First-principles data

We ran optB88-vdW//rev-vdW-DF2 on NbH3Cp2 adsorbed on Si-terminated NbSi2(10-12) precovered with 4.9 I per nm² (supercell area of 2.05 nm²) (remark: the same calculation in rev-vdW-DF2 missed its lab check on clean surfaces; the surface itself rearranges) and found that its chemisorption or physisorption energy (negative if bound) is -1.28 eV and its coverage-induced change in adsorption energy from the clean surface (positive if weaker) is 0.26 eV. When the aqueous cleavage of the Si-O bond of Si(OSi(OH)3)2(OH)-OSi(OH)3 (a cluster model of SiO2) by HF (3 extra explicit H2O, [etchant] = 1 M, associative pathway) is calculated with ωB97M-V/SMD//B3LYP-D4 (remark: this method missed its lab check), the complexation free energy at 25 °C (reactant complex minus separated reactants) is 14.7 kJ mol⁻¹, the Gibbs free energy difference ΔG at 25 °C of transition state 1 (Si-F formation accompanied by H transfer) with respect to the sum of the isolated reactants is 61.1 kJ mol⁻¹, the G_rel of the intermediate (adduct, 25 °C, separated reactants as reference) is 53.2 kJ mol⁻¹ and the ΔGPC relative to isolated reactants (T = 25 °C) is 7.8 kJ mol⁻¹.